Simulation summary

At the r²SCAN level, C(i)–Sb(Si) in diamond cubic silicon (charge +1) (remark: such values missed their lab check; one k-point can split like atoms by about 0.3 eV; the frozen core may make Si's shifts 10 to 20% too large) shows a defect-induced change in the 2p binding energy of one silicon atom 4.1 Å from the center of the defect (initial-state model, relative to the perfect crystal) of 0.73 eV, a defect-induced change in the 2p binding energy of one silicon atom 4.2 Å from the center of the defect (initial-state model, relative to the perfect crystal) of 0.35 eV, a defect-induced change in the 2p binding energy of one silicon atom 4.3 Å from the center of the defect (initial-state model, relative to the perfect crystal) of 0.36 eV, an initial-state Si 2p core-level shift (CLS) in binding energy vs. pristine bulk, mean over 2 atoms 4.5 Å from the defect centre of 0.14 eV, an initial-state Si 2p core-level shift (CLS) in binding energy vs. pristine bulk, mean over 2 atoms 4.8 Å from the defect centre of -0.01 eV and a defect-induced change in the 2p binding energy of one silicon atom 5.9 Å from the center of the defect (initial-state model, relative to the perfect crystal) of 0.37 eV.
At the r²SCAN level, O(i) in α-quartz silicon dioxide (charge -2) (remark: such values missed their lab check; the frozen core may make Si's shifts 10 to 20% too large) shows a silicon 2p initial-state core-level shift (CLS) in binding energy with respect to the pristine crystal, for the one atom with the lower value among 2 inequivalent types 1.7 Å from the center of the defect of -2.76 eV, an initial-state Si 2p core-level shift (CLS, binding-energy scale) from pristine bulk for one atom in the shell 1.7 Å from the defect center, higher in value of the shell's 2 site classes of -2.70 eV, a defect-induced change in the 2p binding energy of one silicon atom 2.8 Å from the center of the defect (initial-state model, relative to the perfect crystal) of -1.83 eV, a defect-induced change in the 2p binding energy of one silicon atom 3.0 Å from the center of the defect (initial-state model, relative to the perfect crystal) of -2.15 eV and a defect-induced change in the 2p binding energy of one silicon atom 3.3 Å from the center of the defect (initial-state model, relative to the perfect crystal) of -1.43 eV.
According to r²SCAN, C(i)–P(C) in 4H-silicon carbide in P63mc (4H polytype, charge -1, on the C site with 4 Si at 1.88 to 1.90 Å) (remark: such values missed their lab check; the frozen core may make Si's shifts 10 to 20% too large) has a defect-induced change in the 2p binding energy of one silicon atom 1.5 Å from the center of the defect (initial-state model, relative to the perfect crystal) of -0.67 eV, a defect-induced change in the 2p binding energy of one silicon atom 1.9 Å from the center of the defect (initial-state model, relative to the perfect crystal) of -0.79 eV, a defect-induced change in the 2p binding energy of one silicon atom 2.5 Å from the center of the defect (initial-state model, relative to the perfect crystal) of -0.64 eV, a defect-induced change in the 2p binding energy of one silicon atom 2.6 Å from the center of the defect (initial-state model, relative to the perfect crystal) of -1.51 eV, a defect-induced change in the 2p binding energy of one silicon atom 3.1 Å from the center of the defect (initial-state model, relative to the perfect crystal) of -0.20 eV and a defect-induced change in the 2p binding energy of one silicon atom 3.2 Å from the center of the defect (initial-state model, relative to the perfect crystal) of -0.29 eV.